{"formula": "wurtzite CoO(0001) with 5.7 bridging OH per nm² (a model of native cobalt oxide)", "case": "reaction Ru(tmm)(CO)3 → C7H5O3Ru* + H* (by C-H scission; Ru(tmm)(CO)3 = tricarbonyl(trimethylenemethane)ruthenium) at a full inhibitor layer of butanethiol (bound by BuSH + OH* → C4H9S* + H2O; 5.7 per nm²), 1.40 nm² surface unit cell", "xc": "rev-vdW-DF2//r²SCAN+rVV10", "remark": "not checked against measurements; a structure isn't fully relaxed; from a constrained structure, not a true saddle; this method nearly closes the oxide's gap", "transition-state energy referenced to the reactants at infinite separation [eV]": 6.24, "activation barrier from the adsorbed state [eV]": 6.56, "ΔETS, inhibited minus uninhibited surface, each at its best site [eV]": 5.91}
{"formula": "a-SiO2 slab with 4.1 surface OH per nm²", "case": "reaction RuCpEt(CO)2 → Ru(C5H5)Et(CO)* + CO (RuCpEt(CO)2 = dicarbonyl(cyclopentadienyl)(ethyl)ruthenium) at a full inhibitor layer of acetic acid (bound by AcOH + OH* → C2H3O2* + H2O; 3.4 per nm²), less one molecule per cell,, 1.45 nm² surface unit cell", "xc": "HSE06-D3(BJ)//r²SCAN+rVV10", "remark": "not checked against measurements; an unconfirmed saddle; one patch of a glass that a learned potential made; the slab has a lower form", "transition-state energy referenced to the reactants at infinite separation [eV]": 1.60, "activation barrier from the adsorbed state [eV]": 2.34, "ΔETS, inhibited minus uninhibited surface, each at its best site [eV]": 0.30}
{"formula": "TiN(111), with a full layer of O in the places of the next N, and H on one O in three, carrying the product of O-H* + Ru(EtCp)2 → O-Ru(EtCp)* + EtCpH", "case": "reaction Ru(EtCp)* + H2 → RuH* + EtCpH, 0.93 nm² surface unit cell", "xc": "rev-vdW-DF2//r²SCAN+rVV10", "remark": "not checked against measurements; a lower path may exist; a structure isn't fully relaxed; its electronic state is in doubt; the precursor's own reaction is doubtful", "transition-state energy referenced to the reactants at infinite separation [eV]": 1.11}
{"formula": "clean Cu(111)", "case": "reaction Ru(acac)2(CO)2 → Ru(acac)(CO)2* + acac* (Ru(acac)2(CO)2 = bis(acetylacetonato)dicarbonylruthenium) at a full inhibitor layer of butanethiol (bound by BuSH → C4H9S* + ½ H2; 6.1 per nm²), 1.48 nm² surface unit cell", "xc": "optB88-vdW//r²SCAN+rVV10", "remark": "not checked against measurements; a surface atom is drawn up, over an unknown barrier; from a constrained structure, not a true saddle; its electronic state is in doubt", "transition-state energy referenced to the reactants at infinite separation [eV]": 2.00, "activation barrier from the adsorbed state [eV]": 2.63, "ΔETS, inhibited minus uninhibited surface, each at its best site [eV]": 3.12}